Task: estimate the PBE+D3(BJ) result for ordered NbMoS2.5Se1.5 (No. 156) ((0001) plane strained biaxially by +2.4%, remaining dimensions unchanged).
Answer: strain-induced change in total energy 14.86 meV/atom and mean in-plane stress σ∥ (positive = tensile) 5.271 GPa

Task: estimate the r²SCAN result for AlGaO3 (No. 155) (cell parameters taken from InAlO3).
Answer: bulk modulus 120 GPa

Q: What does revPBE+D3(BJ) give for AgBiSeTe (R3m)?
A: The hole eff. mass (directional harmonic avg.) is 0.256 m_0.

Task: estimate the revPBE result for Au4OS (P-43m).
Answer: electron band mass 0.50 m_0

Task: estimate the GGA-PBE result for tetrarooseveltite (bismuth arsenate) ((001) in-plane biaxial strain of -2%).
Answer: electron band mass 0.60 m_0

Task: estimate the PET-OMat-S+D3(BJ) (machine-learned potential) result for SrKCO3F (No. 187) ((0001) in-plane biaxial strain of -1%).
Answer: strain-induced change in total energy 1.253 meV/atom and mean in-plane stress σ∥ (positive = tensile) -1.272 GPa

Task: estimate the r2SCAN+SOC result for Mo2W5C7 (No. 8).
Answer: computed band gap 0.0 eV

Q: What does DFT-LDA give for Li2ScYS4 (C2/m) (remark: doubtful: it includes the strain energy of another functional's geometry)?
A: The ΔHf is -2.0 eV/atom.

Task: estimate the MACE-MPA-0 (machine-learned potential) result for SnAg2Tl2S4 (No. 72) (remark: without LO-TO splitting).
Answer: ω_max(Γ) 317 cm⁻¹

Q: What does r²SCAN give for GaScO3 (No. 155)?
A: The polycrystalline shear modulus in the Voigt-Reuss-Hill approximation is 90.12 GPa, the Hill-averaged Young's modulus is 236.4 GPa, the C11 is 356.8 GPa, the C12 is 166.5 GPa and the C13 is 134.4 GPa.

Task: estimate the HSE result for RuZrBa2O6 (No. 225) (cell parameters taken from Ba2TiRuO6).
Answer: computed band gap 0.0 eV

Task: estimate the GGA-PBE result for AlGaNAs (No. 25).
Answer: volume per atom 17 Å³/atom